{"compound": "Co(0001) clean surface", "system": "reaction BCl3 → BCl2* + Cl* (dissociative adsorption), periodic surface cell, 0.84 nm²", "method": "r2SCAN+rVV10", "transition-state interatomic distance of the B–Cl bond broken in the reaction [Å]": 2.05, "lower limit of the transition-state imaginary frequency [cm-1]": 92}